Ca2AuGe2 (space group C2/m), Sr substituting for Ca (11-fold site), 1 in 12
functional: WC
electronic density of states near the Fermi level (within about 0.4 eV): 0.301 states/eV per atom

La₂ScRh₄Ge₃ (space group C222)
functional: HSE12s
electronic density of states near the Fermi level (within about 0.4 eV): 0.447 states/eV per atom

α-Sn (space group Fd-3m), Lu substituting for Sn, 1 in 32
functional: DFT-PBEsol
electronic density of states near the Fermi level (within about 0.4 eV): 0.215 states/eV per atom

V (space group Im-3m), substitutional Lu, 1 in 32
functional: rMS-RPBEl
electronic density of states near the Fermi level (within about 0.4 eV): 1.567 states/eV per atom

Hf2Pd9Sn (space group P4/mmm), Zr substituting for Hf, 1 in 4
functional: DFT-HSE06
electronic density of states near the Fermi level (within about 0.4 eV): 0.134 states/eV per atom

Pd3NiSi4 (space group Pm), neutral Si vacancy (site 3 of 4), 32-atom cell
functional: DFT-r2SCAN
electronic density of states near the Fermi level (within about 0.4 eV): 0.242 states/eV per atom

CaZrP₂ (space group R-3m)
functional: r2SCAN+D3(BJ)-ATM
electronic density of states near the Fermi level (within about 0.4 eV): 0.132 states/eV per atom

Y7Pd2S2 (space group Imm2)
functional: HISS
electronic density of states near the Fermi level (within about 0.4 eV): 0.633 states/eV per atom

TaNi3 (space group R-3m)
functional: DFT-r2SCAN
electronic density of states near the Fermi level (within about 0.4 eV): 0.600 states/eV per atom

PtCoO₂ delafossite, Ca at the Pt position, 14.3% Ca
functional: mBEEF
electronic density of states near the Fermi level (within about 0.4 eV): 0.131 states/eV per atom

VRuCoPt (space group Pmmm), neutral Ru antisite on the vanadium site, 32-atom cell
functional: r2SCAN+SOC
electronic density of states near the Fermi level (within about 0.4 eV): 0.881 states/eV per atom

CoNi₃Cu₄ (space group P4mm), Li at the Cu position (site 2 of 3), 1 in 16
functional: DFT-PBEsol
electronic density of states near the Fermi level (within about 0.4 eV): 0.873 states/eV per atom
spin polarisation of the electronic states near the Fermi level: -54.03 %
total spin moment ms of the cell: 12.27 Bohr magnetons
maximum atom-resolved spin moment: 1.641 Bohr magnetons

Bi₃SbTe₂ (space group C2/c)
functional: vdW-DF-cx
electronic density of states near the Fermi level (within about 0.4 eV): 0.581 states/eV per atom

TaFePd14 (space group P4/mmm), Pt substituting for Pd (site 4 of 5), 1 in 28
functional: DFT-PBEsol
electronic density of states near the Fermi level (within about 0.4 eV): 1.027 states/eV per atom
spin polarisation of the electronic states near the Fermi level: -9.88 %
total spin moment ms of the cell: 8.616 Bohr magnetons
maximum atom-resolved spin moment: 3.304 Bohr magnetons

ScZrN₂ (space group P4/mmm), W at the Sc position, 10% W
functional: MS0
electronic density of states near the Fermi level (within about 0.4 eV): 0.240 states/eV per atom

HfTaSe₄ (space group P-3m1)
functional: HSE06+D3(BJ)
electronic density of states near the Fermi level (within about 0.4 eV): 0.269 states/eV per atom

V₅Mo (space group P-3m1)
functional: HSEsol
electronic density of states near the Fermi level (within about 0.4 eV): 0.933 states/eV per atom

γ-Ti₃O₅, W at the Ti position (site 1 of 2), 16.7% W
functional: r2SCAN+SOC
remark: doubtful: a missing or small moment may come from starting with too little spin, or none
electronic density of states near the Fermi level (within about 0.4 eV): 0.438 states/eV per atom

CsCl-type CoSi (space group Pm-3m), Zn substituting for Co, 3.12% Zn
functional: DFT-r2SCAN
electronic density of states near the Fermi level (within about 0.4 eV): 0.514 states/eV per atom
spin polarisation of the electronic states near the Fermi level: -58.69 %
total spin moment ms of the cell: 27.43 Bohr magnetons
maximum atom-resolved spin moment: 0.972 Bohr magnetons

Mg2Cu3Ga (space group P63/mmc), Li substituting for Ga, 1 in 6
functional: DFT-PBEsol
electronic density of states near the Fermi level (within about 0.4 eV): 0.298 states/eV per atom

V₆FeIr (space group Pm-3), neutral Ir antisite on the Fe site, 32-atom cell
functional: DFT-PBEsol
electronic density of states near the Fermi level (within about 0.4 eV): 0.780 states/eV per atom

FeCoSi (space group P-62m), Ni at the Co position, 1 in 9
functional: r2SCAN+rVV10
electronic density of states near the Fermi level (within about 0.4 eV): 0.508 states/eV per atom
spin polarisation of the electronic states near the Fermi level: -59.98 %
total spin moment ms of the cell: 27.12 Bohr magnetons
maximum atom-resolved spin moment: 2.614 Bohr magnetons

TiAlNb₂C₄ (space group P-1), neutral C vacancy defect (next to 1 Al, 3 Nb and 2 Ti), 32-atom cell
functional: r2SCAN+D3(BJ)-ATM
electronic density of states near the Fermi level (within about 0.4 eV): 0.247 states/eV per atom

In2Sb2SeTe5 (space group Cm), neutral Te-on-In antisite (6-fold site), 30-atom cell
functional: DFT-r2SCAN
electronic density of states near the Fermi level (within about 0.4 eV): 0.260 states/eV per atom

Mg₅PdAl (space group P4/mmm), Sn at the Mg position (14-fold site), 1 in 20
functional: DFT-PBEsol
electronic density of states near the Fermi level (within about 0.4 eV): 0.345 states/eV per atom

Ti2ZnSn (space group P4/mmm), neutral Sn vacancy, 32-atom cell
functional: DFT-HSE06
electronic density of states near the Fermi level (within about 0.4 eV): 0.600 states/eV per atom

ZrRuCoGa (space group F-43m)
functional: DFT-PBEsol
electronic density of states near the Fermi level (within about 0.4 eV): 0.288 states/eV per atom

Ta₃Cu₂ (space group I4/mmm), neutral Ta vacancy defect (14-fold site), 25-atom cell
functional: DFT-HSE06
electronic density of states near the Fermi level (within about 0.4 eV): 0.444 states/eV per atom

Ti3NbAl2C2 (space group P3m1), neutral Nb-on-Ti antisite (site 3 of 3), 32-atom cell
functional: DFT (LDA)
electronic density of states near the Fermi level (within about 0.4 eV): 0.368 states/eV per atom

La₃InGe (space group Fmmm), Si at the In position, 1 in 6
functional: DFT-r2SCAN
electronic density of states near the Fermi level (within about 0.4 eV): 0.794 states/eV per atom

La₃Ti₄O₁₂ (space group Amm2), neutral O vacancy defect (site 4 of 5), 38-atom cell
functional: DFT-HSE06
electronic density of states near the Fermi level (within about 0.4 eV): 0.230 states/eV per atom

CaMg₂Cu₄ (space group I4/mmm), neutral Ca antisite on the Mg site, 28-atom cell
functional: AM05
electronic density of states near the Fermi level (within about 0.4 eV): 0.390 states/eV per atom